Computed values

Compound	System	Theory	Remark	Initial-state ΔBE(Zn 1s) vs. the Zn mean in the defect-free film [eV]	Initial-state contribution to the Zn 1s binding energy shift, referenced to the same atom with no defect present [eV]
InGaZnO$_{4}$ quenched into the amorphous state at 3 K ps⁻¹	Zn atom (bonded to 4 O; 3.72 Å from the defect) at interstitial H (charge -1; as a hydroxyl; nearest metals Ga at 2.5 Å, Zn at 2.5 Å, In at 2.6 Å, In at 2.6 Å and Zn at 3.3 Å)	r²SCAN	not checked against measurements; a learned potential made the glass; it may ionize in a larger cell; metals trap two of the electrons, and in HSE06 such forms are almost never as stable as charge +1; without the cell's charged background, about 0.2 eV higher per unit of positive charge; with the core hole its sign may differ	-0.05	-0.06